DFT results

| Formula | Case | Functional | Remark | Zr 3d5/2 binding energy (referenced to the vacuum level of the adsorbate-free surface, calibrated to one measured line) [eV] |
|---|---|---|---|---|
| hydroxylated (-111) surface of monoclinic ZrO<sub>2</sub> with 4.5 bridging OH groups per nm² | surface Zr atom (bonded to 6 O, and to S of the adsorbate; 1.3 Å below the adsorbate-free surface's top heavy atom) beside intact adsorbed BuSH, surface coverage 0.75 nm⁻² | HSE06 ΔSCF on r2SCAN+rVV10 geometries | its lab check passed, but had no case like this; its calibration, in a metal, may not carry over; at best metastable, as a reacted form is lower; a bond of the surface opens; less sure for a transition metal in a compound | 186.29 |